DFT results

Crystal  Case  Functional  Remark  Result
TiN(111) capped by 1 ML O in the next-layer N positions, with one in three O bearing H  tetraisopropoxohafnium adsorbed, 1.62 nm² surface unit cell  optB88-vdW//r2SCAN+rVV10  not checked against measurements  non-dissociative adsorption energy (negative if bound) -2.95 eV
a-HfO₂ slab with 6.7 surface OH per nm²  reaction O-H* + HfCpCl3 → O-Hf(C5H5)Cl2* + HCl (HfCpCl3 = trichloro(cyclopentadienyl)hafnium) at a full inhibitor layer of butanethiol (bound by BuSH + OH* → C4H9S* + H2O; 3.3 per nm²), less one molecule per cell,, in-plane cell area 1.19 nm², pressure of the gas 10 Pa  transition-state theory on HSE06-D3(BJ)//r2SCAN+rVV10  not checked against measurements; one patch of a glass that a learned potential made; with estimated vibrations  kB T² d ln k/dT for the reaction from the adsorbed state at 250 °C 0.99 eV; common logarithm of the forward reaction rate coefficient (per second, from the adsorbed state) at 250 °C 3.6; base-10 logarithm of the reverse rate coefficient in s⁻¹ at 250 °C 9.7; −kB d ln k_des/d(1/T) of the gaseous product at 250 °C 0.31 eV; 250 °C desorption rate constant of the gaseous product, as log10(k/s⁻¹) 12.1; log10 of the reaction probability per impingement at T = 250 °C 0.0